First-principles data

| crystal | space group | system | method | remark | result |
|---|---|---|---|---|---|
| titanium disilicide | Fddd | Ir substituting for Ti (Ir_Ti), with a the shortest axis and c the longest | RPBE | not checked against measurements | formation energy relative to that of Ir's most stable site (extreme Ti-rich limit, where a native defect costs no energy) 0.62 eV; formation energy relative to that of Ir's most stable site (extreme Si-rich limit, where a native defect costs no energy) 0.00 eV; formation energy relative to that of Ir's most stable site (chemical potentials midway between their two extremes) 0.00 eV |
| gaseous Bi(SiH3) | - | name: (silyl)bismuth | ωB97M-V without VV10//ωB97X-D3(BJ) | not checked against measurements | mean static electronic polarizability 12.3 Å³ |